formula, symmetry, system, functional, density of states within about 0.4 eV of the Fermi level [states/eV per atom]
Sn4S5SeTe2, Pm, "O-for-S substitution (OS) (site 3 of 5), 1 of 10 replaced", HISS, 0.128
Ti3SiN2, P63/mmc, "Ge-for-Si substitution (GeSi), 1 of 8 replaced", PBEsol, 0.394
Ti3CuAl2, P2/m, "neutral Al vacancy defect (VAl) (site 1 of 3), 24 atoms per supercell", r2SCAN, 1.006
Ta5WCN5, Pm, "F-for-N substitution (FN) (site 1 of 5), 1 of 10 replaced", PBEsol, 0.284